Simulation summary

Hf2TiSnS4Se4 [C2/m]
functional: SG4
remark: doubtful: it includes the strain energy of another functional's geometry
energy of mixing ΔE$_{mix}$ (reference states: HfTiS$_2$Se$_2$ and HfSnS$_2$Se$_2$, both in space group P-3m1): 21.68 meV/atom